First-principles data

Formula  Symmetry  System  Method  Remark  Result
Pb3CdSSe3  Imm2, No. 44  nanosheet, 1L nanosheet  optB88-vdW  doubtful  CBM depth below vacuum 3.54 eV
Pt3Ag  R-3m, No. 166  (11-20) facet, t_film = 8.3 Å  HISS  -  workfunction 4.85 eV
Ta2RuAl3  P63/mmc, No. 194  -  GGA-PBEsol  -  ΔEf -0.42 eV per atom
CrPdAs  Pnma, No. 62  (010) facet, t_film = 3.8 Å  r²SCAN  -  workfunction 4.64 eV
PbB2Se4  I422, No. 97  (100) facet, t_film = 11.1 Å  HSE  -  IP 5.99 eV
Ti6Bi2P  P-62m, No. 189  -  MACE-MPA-0 (machine-learned potential)  -  volume 18.0 Å³/atom
ZrPtNi3Pd  R3m, No. 160  -  GGA-PBEsol  doubtful: the cell and its end members may not have kept one structure  mixing energy relative to ZrPtNi4 and ZrPtPd4 in the F-43m structure 14.49 meV atom⁻¹
Sr2RuNbO6  Fm-3m  -  PBEsol+DMFT  -  largest lasting magnetic moment of any d shell in the paramagnetic regime 0.798 μB; max. d-shell μ_inst 1.407 μB
Cs3BAs2  C2/c, No. 15  (110) facet, t_film = 6.7 Å  GGA-PBEsol  -  specific surface energy 0.18 J/m²
CsTlF2  C2/m, No. 12  (001) facet, t_film = 10.8 Å  HSE  -  mean NN distance 2.562 Å; slab thickness between the outermost nuclei 9.428 Å; shortest interatomic distance 2.369 Å
TiSiO4 (titanium orthosilicate)  P21/c, No. 14  (001) facet, t_film = 9.5 Å  HISS  -  CBM depth below vacuum 3.57 eV
Zr3Ta2Ti3Si8  Pm, No. 6  neutral vacancy on the Ti sublattice (site 1 of 3), 32 atoms per supercell  r²SCAN  -  mean density of states in a window of roughly ±0.4 eV centred on EF 0.398 states/eV per atom
RbMnAs  P4/nmm, No. 129  neutral vacancy on the Rb sublattice, 24 atoms per supercell  GGA-PBEsol  -  mean density of states in a window of roughly ±0.4 eV centred on EF 0.530 states/eV per atom; net spin magnetic moment per cell 0.000 μB; largest local magnetic moment (spin contribution) 3.221 μB
BaCo2F6  P-31m, No. 162  (11-20) facet, t_film = 8.0 Å  HISS  -  net magnetization 0.67 μB per atom
Pd7ZnAs2Te2  I4/mmm, No. 139  neutral Te-on-As antisite, 24 atoms per supercell  r²SCAN  -  mean density of states in a window of roughly ±0.4 eV centred on EF 0.389 states/eV per atom
Pt2Cu  Cmcm, No. 63  (001) facet, t_film = 5.8 Å  rMS-RPBEl  -  theoretical energy gap 0.00 eV